First-principles data

compound	system	method	remark	result
water attack on cluster-modeled SiCN (SiF3-N(CH3)SiH3) with Si-N bond rupture in aqueous solution	associative reaction in pure water with 3 more waters included explicitly	LC-ωPBE-D3(BJ)/SMD//B3LYP-D4	this method missed its lab check; the change with temperature is unreliable; ωB97M-V's Si-N barriers are far below those from measured etch rates	log10 k (Eyring, per bond, k in s⁻¹, 80 °C, pure water) 5.5; log10 k (Eyring, per bond, k in s⁻¹, 160 °C, pure water) 5.4
Si-O bond of Si(OH)2-O in the Si(OH)2O(SiH2O)3 ring broken by aqueous H2F3⁻, as a cluster model of SiO2	3 additional explicit H₂O, etchant at 1 mol L⁻¹, associative reaction path	r²SCAN-D4/SMD//B3LYP-D4	this method missed its lab check; the change with temperature is unreliable	log10 of the Eyring rate constant per bond (s⁻¹) at 80 °C and 1 M etchant 6.4
aqueous cleavage of the Si-O bond of Si(OSi(OH)3)2(OH)-OSi(OH)3 (a cluster model of SiO2) by H3PO4	3 additional explicit H₂O, etchant at 1 mol L⁻¹, associative reaction path	ωB97M-V/C-PCM//B3LYP-D4	this method missed its lab check; the change with temperature is unreliable	log10 of the Eyring rate constant per bond (s⁻¹) at 80 °C and 1 M etchant 0.4; log10 of the Eyring rate constant per bond (s⁻¹) at 160 °C and 1 M etchant 0.2
the aqueous cleavage of the Si-N bond of SiF3-NHSi(CH3)3 (a cluster model of SiCN) by water	3 further explicit waters, in pure water, associative path	LC-ωPBE-D3(BJ)/SMD//B3LYP-D4	this method missed its lab check; the change with temperature is unreliable; rough, as its top isn't a saddle; ωB97M-V's Si-N barriers are far below those from measured etch rates	log10 k (Eyring, per bond, k in s⁻¹, 80 °C, pure water) 7.1; log10 k (Eyring, per bond, k in s⁻¹, 160 °C, pure water) 6.6
aqueous oxidation of the Ge-Ge bond of GeH3-GeH3 (a cluster model of germanium) by H2O2 with NH3	3 more explicit waters, c(etchant) = 1 mol/L, etchant preassembled, oxidation in one step	r²SCAN-D4/SMD//B3LYP-D4	this method missed its lab check; the change with temperature is unreliable; ωB97M-V's barriers for Ge and SiGe are far above those from measured etch rates	per-bond log10 TST rate (rate in s⁻¹) for 1 M preassociated etchant at T = 80 °C -3.9
reaction of HBr with Ti(OH)3–OTi(OH)3 (model compound for TiO2) that cleaves the Ti–O linkage in aqueous solution	3 more waters included explicitly, 1 mol dm⁻³ etchant with its components already associated, metal first takes up the new ligand	PBE0-D3(BJ)/SMD//B3LYP-D4	this method missed its lab check; rough, as its top isn't a saddle; the metal has fewer neighbors than in many solids, so may react far more easily than its film; the metal may hold too few waters; ωB97M-V's barriers on metals are below measured ones; forms with a further bridge, which can be much lower, were left out	per-bond log10 TST rate (rate in s⁻¹) for 1 M preassociated etchant at T = 25 °C 3.6
the aqueous cleavage of the Si-C bond of SiF3-CH2SiH3 (a cluster model of SiC or SiCO) by OH⁻ with N(CH3)4⁺	3 further explicit waters, etchant at 1 mol/L, its parts already together, associative path	ωB97M-V/C-PCM//B3LYP-D4	this method missed its lab check; the change with temperature is unreliable	per-bond log10 TST rate (rate in s⁻¹) for 1 M preassociated etchant at T = 80 °C -7.5
the aqueous cleavage of the Si-O bond of Si(OH)F2-OSiH3 (a cluster model of SiO2) by OH⁻	2 further explicit waters, etchant at 1 mol/L, associative path	r²SCAN-D4/SMD//B3LYP-D4	this method missed its lab check; the change with temperature is unreliable	log10 of the Eyring rate constant per bond (s⁻¹) at 80 °C and 1 M etchant 5.6
the aqueous oxidation of the Si-H bond of Si(SiH3)(PH2)(OH)-H (a cluster model of silicon with phosphorus) by peracetic acid	3 further explicit waters, etchant at 1 mol/L, multistep oxidation	r²SCAN-D4/SMD//B3LYP-D4	this method missed its lab check	log10 of the Eyring rate constant per bond (s⁻¹) at 25 °C and 1 M etchant 2.2
Si–Si acid hydrolysis of SiH(OH)2-SiH3 (silicon cluster model, aqueous, with H3O⁺)	3 extra explicit H2O, [etchant] = 1 M, direct route, no adduct	ωB97M-V/C-PCM//B3LYP-D4	this method missed its lab check; the change with temperature is unreliable; probably too high, as the hydronium must stay beside the bond	log10 of the Eyring rate constant per bond (s⁻¹) at 80 °C and 1 M etchant -12.5; log10 of the Eyring rate constant per bond (s⁻¹) at 160 °C and 1 M etchant -9.7
reaction of OH⁻(aq) with the low-k SiOCH model cluster Si(CH3)(OH)2-CH3 that cleaves the Si–C bond	3 additional explicit H₂O, etchant at 1 mol L⁻¹, associative reaction path	LC-ωPBE-D3(BJ)/SMD//B3LYP-D4	this method missed its lab check; the change with temperature is unreliable; B3LYP-D4 and ωB97M-V disagree, so the saddle may be misplaced	log10 of the Eyring rate constant per bond (s⁻¹) at 80 °C and 1 M etchant -11.1
H3PO4-induced Si–O bond scission in Si(CH3)(OH)2–OSiH3 (low-k OSG cluster model) in water	1 explicit waters beyond the reactants, c(etchant) = 1 mol/L, associative	ωB97M-V/C-PCM//B3LYP-D4	this method missed its lab check; the change with temperature is unreliable	log10 of the Eyring rate constant per bond (s⁻¹) at 80 °C and 1 M etchant -3.0; log10 of the Eyring rate constant per bond (s⁻¹) at 160 °C and 1 M etchant -1.8
breaking of the silicon-silicon bond in Si(SiH3)(OH)2-SiH3 (a molecular model of silicon) by the HF2⁻ ion in water	6 additional explicit H₂O, etchant at 1 mol L⁻¹, associative reaction path	r²SCAN-D4/SMD//B3LYP-D4	this method missed its lab check; the change with temperature is unreliable	log10 of the Eyring rate constant per bond (s⁻¹) at 80 °C and 1 M etchant 3.4
reaction of H3PO4 with Sn(OH)3–OSn(OH)3 (model compound for SnO2) that cleaves the Sn–O linkage in aqueous solution	2 additional explicit water molecules, 1 M etchant, pathway in which the metal first binds the incoming group	PBE0-D3(BJ)/SMD//B3LYP-D4	this method missed its lab check; the change with temperature is unreliable; rough, as its top isn't a saddle; the metal has fewer neighbors than in many solids, so may react far more easily than its film; the metal may hold too few waters; ωB97M-V's barriers on metals are below measured ones; forms with a further bridge, which can be much lower, were left out	log10 of the Eyring rate constant per bond (s⁻¹) at 80 °C and 1 M etchant 6.0; log10 of the Eyring rate constant per bond (s⁻¹) at 160 °C and 1 M etchant 7.4
reaction of H3PO4 with Ga(OH)2(H2O)–OGa(OH)2(H2O) (model compound for Ga2O3) that cleaves the Ga–O linkage in aqueous solution	3 additional explicit water molecules, 1 M etchant, pathway in which the metal first binds the incoming group	LC-ωPBE-D3(BJ)/SMD//B3LYP-D4	this method missed its lab check; the change with temperature is unreliable; the metal has fewer neighbors than in many solids, so may react far more easily than its film; the metal may hold too few waters; ωB97M-V's barriers on metals are below measured ones; forms with a further bridge, which can be much lower, were left out	log10 of the Eyring rate constant per bond (s⁻¹) at 80 °C and 1 M etchant 9.5; log10 of the Eyring rate constant per bond (s⁻¹) at 160 °C and 1 M etchant 9.3
breaking of the silicon-silicon bond in SiF3-SiH3 (a molecular model of silicon) by the NH2O⁻ ion in water	3 additional explicit H₂O, etchant at 1 mol L⁻¹, associative reaction path	DLPNO-CCSD(T)/CBS//B3LYP-D4 plus ωB97M-V/SMD solvation	this method missed its lab check; the change with temperature is unreliable	log10 of the Eyring rate constant per bond (s⁻¹) at 80 °C and 1 M etchant 5.0
Si–H cleavage reaction of Si(OH)3-H with NH2O⁻ in water	3 additional explicit H₂O, etchant at 1 mol L⁻¹, associative reaction path	PBE0-D3(BJ)/SMD//B3LYP-D4	this method missed its lab check; the change with temperature is unreliable	log10 of the Eyring rate constant per bond (s⁻¹) at 80 °C and 1 M etchant 2.5
reaction of HF with Hf(OH)3–OHf(OH)3 (model compound for HfO2) that cleaves the Hf–O linkage in aqueous solution	1 additional explicit water molecule(s), 1 M etchant, pathway starting with coordination of the new group to the metal	LC-ωPBE-D3(BJ)/SMD//B3LYP-D4	this method missed its lab check; the change with temperature is unreliable; the metal has fewer neighbors than in many solids, so may react far more easily than its film; the metal may hold too few waters; ωB97M-V's barriers on metals are below measured ones; forms with a further bridge, which can be much lower, were left out	log10 of the Eyring rate constant per bond (s⁻¹) at 80 °C and 1 M etchant 2.9
HF2⁻-mediated Ge–O bond cleavage in Ge(GeH3)(OH)2–OGeH3 in water, a cluster model of germanium's native oxide	3 additional explicit H₂O, etchant at 1 mol L⁻¹, associative reaction path	PBE0-D3(BJ)/SMD//B3LYP-D4	this method missed its lab check; the change with temperature is unreliable	log10 of the Eyring rate constant per bond (s⁻¹) at 80 °C and 1 M etchant 3.9
the aqueous oxidation of the Si-Si bond of SiF3-SiH3 (a cluster model of silicon) by ClO⁻	3 further explicit waters, etchant at 1 mol/L, multistep oxidation	r²SCAN-D4/SMD//B3LYP-D4	this method missed its lab check; the change with temperature is unreliable; another saddle is lower in this method; only the oxidant's O transfer was searched, and its Cl transfer may be much faster	log10 of the Eyring rate constant per bond (s⁻¹) at 80 °C and 1 M etchant 5.8
the aqueous cleavage of the In-O bond of In(OH)2(H2O)-OIn(OH)2(H2O) (a cluster model of In2O3) by HF2⁻ with NH4⁺	3 further explicit waters, etchant at 1 mol/L, its parts already together, a path on which the metal first binds the new group	r²SCAN-D4/SMD//B3LYP-D4	this method missed its lab check; the change with temperature is unreliable; the metal has fewer neighbors than in many solids, so may react far more easily than its film; the metal may hold too few waters; ωB97M-V's barriers on metals are below measured ones; forms with a further bridge, which can be much lower, were left out	per-bond log10 TST rate (rate in s⁻¹) for 1 M preassociated etchant at T = 80 °C 4.5
the aqueous cleavage of the Si-O bond of Si(OH)F2-OSi(OH)3 (a cluster model of SiO2) by H2F3⁻	3 further explicit waters, etchant at 1 mol/L, associative path	PBE0-D3(BJ)/SMD//B3LYP-D4	this method missed its lab check; the change with temperature is unreliable	log10 of the Eyring rate constant per bond (s⁻¹) at 80 °C and 1 M etchant 7.9
water attack on cluster-modeled SiGe (GeF3-SiH3) with Ge-Si bond rupture in aqueous solution	associative reaction in pure water with 3 more waters included explicitly	r²SCAN-D4/SMD//B3LYP-D4	this method missed its lab check; ωB97M-V's barriers for Ge and SiGe are far above those from measured etch rates	log10 k (Eyring, per bond, k in s⁻¹, 25 °C, pure water) -14.6
Si–N bond cleavage in Si(NHSiH3)2(NH2)-NHSiH3 (a silicon nitride cluster model) by OH⁻ with N(CH3)4⁺ in aqueous solution	3 more waters included explicitly, 1 mol dm⁻³ etchant with its components already associated, proceeds associatively	r²SCAN-D4/SMD//B3LYP-D4	this method missed its lab check; the change with temperature is unreliable; ωB97M-V's Si-N barriers are far below those from measured etch rates	per-bond log10 TST rate (rate in s⁻¹) for 1 M preassociated etchant at T = 80 °C 4.4
the aqueous cleavage of the Si-O bond of Si(CH3)(OH)2-OSiH3 (a cluster model of a low-k organosilicate) by H3PO4 with H3O⁺	3 further explicit waters, etchant at 1 mol/L, its parts already together, associative path	LC-ωPBE-D3(BJ)/SMD//B3LYP-D4	this method missed its lab check; the change with temperature is unreliable	per-bond log10 TST rate (rate in s⁻¹) for 1 M preassociated etchant at T = 80 °C -1.1; per-bond log10 TST rate (rate in s⁻¹) for 1 M preassociated etchant at T = 160 °C -0.7
H2PO4⁻-mediated Si–O bond scission in the SiO2 model cluster Si(OSiH3)(OH)2-OH in water	3 additional explicit H₂O, etchant at 1 mol L⁻¹, associative reaction path	PBE0-D3(BJ)/SMD//B3LYP-D4	this method missed its lab check; the change with temperature is unreliable	log10 of the Eyring rate constant per bond (s⁻¹) at 80 °C and 1 M etchant 3.9; log10 of the Eyring rate constant per bond (s⁻¹) at 160 °C and 1 M etchant 3.7
B–N bond cleavage in B(NH2)2–NHB(NH2)2 (cluster model of BN) by aqueous acid hydrolysis with H3O⁺	3 additional explicit H₂O, etchant at 1 mol L⁻¹, associative reaction path	LC-ωPBE-D3(BJ)/SMD//B3LYP-D4	this method missed its lab check; the change with temperature is unreliable; probably overstates the barrier, as another protonated group would leave first	log10 of the Eyring rate constant per bond (s⁻¹) at 80 °C and 1 M etchant 4.4; log10 of the Eyring rate constant per bond (s⁻¹) at 160 °C and 1 M etchant 6.0
the aqueous cleavage of the Si-N bond of Si(NHSiH3)2F-NHSiH3 (a cluster model of silicon nitride) by water (helped by acetic acid)	3 further explicit waters, etchant at 1 mol/L, associative path	r²SCAN-D4/SMD//B3LYP-D4	this method missed its lab check; the change with temperature is unreliable; ωB97M-V's Si-N barriers are far below those from measured etch rates	log10 of the Eyring rate constant per bond (s⁻¹) at 80 °C and 1 M etchant 5.5
Cl⁻-induced Ti–O bond scission in the TiO2 model cluster Ti(OH)3-OTi(OH)3 in water	3 additional explicit water molecules, 1 M etchant, pathway in which the metal first binds the incoming group	r²SCAN-D4/SMD//B3LYP-D4	this method missed its lab check; the metal has fewer neighbors than in many solids, so may react far more easily than its film; the metal may hold too few waters; ωB97M-V's barriers on metals are below measured ones; forms with a further bridge, which can be much lower, were left out	log10 of the Eyring rate constant per bond (s⁻¹) at 25 °C and 1 M etchant 0.9
OH⁻ attack on Si(SiH3)3-H (a cluster representing silicon) with Si–H cleavage in water	4 additional explicit H₂O, etchant at 1 mol L⁻¹, associative reaction path	ωB97M-V/C-PCM//B3LYP-D4	this method missed its lab check; the change with temperature is unreliable	log10 of the Eyring rate constant per bond (s⁻¹) at 80 °C and 1 M etchant -0.2
Si–H bond of SiH2(NH2)–H, a polysilazane or hydrogen-rich nitride cluster model, cleaved by OH⁻ in water	3 additional explicit H₂O, etchant at 1 mol L⁻¹, associative reaction path	DLPNO-CCSD(T)/CBS//B3LYP-D4 plus ωB97M-V/SMD solvation	this method missed its lab check; the change with temperature is unreliable	log10 of the Eyring rate constant per bond (s⁻¹) at 80 °C and 1 M etchant 4.2
aqueous oxidation of the Si-Si bond of Si(BH3⁻)(SiH3)(OH)-SiH3 (a cluster model of silicon with boron) by peracetic acid	single-step oxidation in 1 M etchant, 3 extra water molecules treated explicitly	PBE0-D3(BJ)/SMD//B3LYP-D4	this method missed its lab check	log10 of the Eyring rate constant per bond (s⁻¹) at 25 °C and 1 M etchant -2.0